Calculated properties

## glassy In25Sn9.6W2.2O63.2
r2SCAN+rVV10 results
remark: a learned potential made the glass
clamped-ion relative permittivity: 4.43
static permittivity εs: 16.0

## glassy Hf30.7Si2.7O66.7
r2SCAN+rVV10 results
remark: a learned potential made the glass; this method failed its lab check; its conductivities tend to be low
Allen-Feldman thermal conductivity at 100 K: 0.395 W/(m K)
Allen-Feldman thermal conductivity at 150 K: 0.543 W/(m K)
Allen-Feldman thermal conductivity at 200 K: 0.656 W/(m K)
Allen-Feldman thermal conductivity at 250 K: 0.739 W/(m K)
Allen-Feldman thermal conductivity at 400 K: 0.875 W/(m K)
Allen-Feldman thermal conductivity at 500 K: 0.918 W/(m K)